Computed values

1. Ba1 O6 Pd1 Sr1 Zr1 (F-43m): mBEEF enthalpy of formation -2.67 eV/atom